Task: estimate the DD-RSH-CAM result for Al_C in silicon carbodiimide nitride (space group Aea2, #41).
Answer: distance from the Al atom to its nearest neighbour, N (charge -1) 1.64 Å and displacement of the Al atom from the lattice site (charge -1) 0.08 Å

Task: estimate the HSE06 result for Al_i in α-trisilicon tetranitride.
Answer: distance from the Al atom to its nearest neighbour, N (charge +3) 1.93 Å, distance from the Al atom to its nearest neighbour, N (charge +2) 1.98 Å, distance from the Al atom to its nearest neighbour, N (charge -2) 1.83 Å and distance from the Al atom to its nearest neighbour, N (charge -3) 1.82 Å